According to r²SCAN+rVV10, AgTe₃ (110) (space group Im3̄m) (top layer a half-occupied layer of Te, then AgTe) has a work function of 4.79 eV.

At the r²SCAN level, Ru₃Sc₃Ge₂B (0001) (space group P6̄2m) (top layer Ru₃Ge₂, then Sc₃B) shows a work function of 4.62 eV.

According to r²SCAN, T2-V₅SiB₂ (001) (top layer 2 V, then VB₂) has a work function of 4.24 eV.

At the r²SCAN level, the (010) surface of Ba8RhPtAu2 (space group P2/m) (ending in half a plane of Ba2Rh over Ba2Au) shows a work function of 2.15 eV.

At the r²SCAN level, the (100) surface of MnPt8 (space group I4/mmm) (ending in half a plane of Pt over MnPt2) shows a work function of 5.08 eV.

At the r²SCAN level, the (103) surface of CaLaSn (space group I4/mmm) (ending in half a plane of Ca over La) shows a work function of 2.34 eV.

At the r²SCAN level, AgCu₅BaP₂ (100) (space group P4/mmm) (top layer BaCu₂Ag, then Cu₃P₂) shows a work function of 3.25 eV.

According to r²SCAN, AgCu₄U (111) (space group F4̄3m) (top layer a half-occupied layer of Ag, then 3 Cu) has a work function of 4.23 eV.

According to r²SCAN, the (112) surface of LaAu3Si (space group I4mm) (ending in Si over LaAu2) has a work function of 4.14 eV.

According to r²SCAN, the (010) surface of SrMg2Au (space group Cmcm) (ending in Sr over 2 Mg) has a work function of 2.48 eV.

At the r²SCAN level, Zn₂TiMg (111) (space group P4/mmm) (top layer Zn2TiMg, then Zn2TiMg) shows a work function of 3.94 eV.

At the r²SCAN level, Rh₅Sr₂B₄ (111) (space group Fmmm) (top layer a half-occupied layer of Rh, then Sr) shows a work function of 2.92 eV.

At the r²SCAN level, CoP₃ (211) (space group Im3̄) (top layer a half-occupied layer of Co, then P) shows a work function of 4.62 eV.

According to r²SCAN, ZnCu₂O₄ (111) (space group Fd3̄m) (top layer Cu, then Zn) has a work function of 3.79 eV.

According to r²SCAN, Mn₂S₃ (0001) (space group R3̄) (top layer 3 S, then 3 Mn) has a work function of 5.94 eV.

According to r²SCAN, ordered W₀.₅Mo₀.₅ (101) (space group P4/nmm) (top layer WMo, then 2 W) has a work function of 4.10 eV.

According to r²SCAN, the (111) surface of LaYCuSi3 (space group Fmmm) (ending in CuSi over LaY) has a work function of 3.58 eV.

At the r²SCAN level, Fe₂BaP₂ (101) (space group I4/mmm) (top layer a half-occupied layer of Ba, then Fe) shows a work function of 2.43 eV.

At the r²SCAN level, Ca₁₀Si₆F (101) (space group I4̄2m) (top layer Ca, then SiF) shows a work function of 2.80 eV.

According to r²SCAN, Al₄IrNiSc₂ (100) (space group Amm2) (top layer Al, then ScIr) has a work function of 3.94 eV.

At the r²SCAN level, La₃CS₂ (001) (space group Fddd) (top layer a half-occupied layer of La₂S₂, then S, C, 2 La, 2 La, C, S and La₂S₂) shows a work function of 2.42 eV.

At the r²SCAN level, the (021) surface of WAl4 (space group Cm) (ending in Al over Al and WAl2) shows a work function of 4.36 eV.

According to r²SCAN, CuZrGeP (001) (space group P4/nmm) (top layer 2 Cu, then P) has a work function of 4.78 eV.

At the r²SCAN level, θ-Al₂Cu (100) (top layer a half-occupied layer of Al, then Al) shows a work function of 4.23 eV.

According to r²SCAN, ordered ZrTiGe₀.₅Si₀.₅ (101) (space group P4mm) (top layer a half-occupied layer of Zr, then Zr and Ti) has a work function of 3.18 eV.

According to r²SCAN, the (0001) surface of Ba6PdAg (space group P-31c) (ending in 3 Ba over Pd) has a work function of 2.40 eV.

At the r²SCAN level, the (110) surface of NiSi64 (space group P-43m) (ending in NiSi16 over 16 Si) shows a work function of 4.88 eV.

At the r²SCAN level, ordered Hf₀.₈Zr₀.₂N (110) (space group I4/m) (top layer HfN, then HfN and HfN) shows a work function of 2.74 eV.

At the r²SCAN level, the (111) surface of InCr2Se4 (space group Fd-3m) (ending in half a plane of Cr over In) shows a work function of 4.32 eV.

At the r²SCAN level, PbAgPr (101̄0) (space group P6₃mc) (top layer AgPb, then 2 Pr) shows a work function of 4.27 eV.

According to r²SCAN, HfB₁₂ (100) (space group Fm3̄m) (top layer HfB₄, then 4 B) has a work function of 3.95 eV.

At the r²SCAN level, the (110) surface of FePd5 (space group Cmmm) (ending in Pd over Fe) shows a work function of 4.49 eV.